Simulation summary

formula; space group; system; theory; mean nearest-neighbour distance [angstrom]; shortest La–neighbor distance in the first coordination shell [angstrom]; largest La–ligand distance in the first coordination shell [angstrom]
LaYAl2O6; R32; +2.4% uniaxial strain along [0001], other dimensions held; PBEsol; 1.998; 2.394; 2.394